With r2SCAN+rVV10, we obtain for a free-standing (111) film of 5 cation layers cut from monoclinic (P21/c) Hf0.5Zr0.5O2 (Hf and Zr in alternate planes, with 1 × (3 O replaced by 2 N) on each face per 49 Å² cell) (remark: not checked against measurements) a surface stress along the 7.29 Å cell edge (tensile positive) of 5.10 N/m, a transverse surface stress (90° to the 7.29 Å cell axis, tensile > 0) of 0.93 N/m and an absolute value of the shear surface stress τxy with x parallel to the 7.29 Å lattice vector of 0.30 N/m.